Calculated properties

According to a mean-field microkinetic model on RPBE//rev-vdW-DF2 (worse than guessing on published processes), thermal ALD of HfSi on Si-terminated HfSi(210) (axes b < c < a) from HfCp2Cl2, then SiH2Cl2 (doses: 10 Pa for 2 s then 100 Pa for 10 s, with 5 s purges) (remark: this model missed its lab check; the model has no sink for the precursor's carbon, so any that stays limits growth; no growth of HfSi, with solid SiC favoured; that may be false, as this functional puts deposition too far uphill; not yet steady) has a net number of Hf atoms deposited per unit area per cycle at 400 °C of 0.00 atoms/nm² and a net number of Si atoms deposited per unit area per cycle at 400 °C of 0.00 atoms/nm².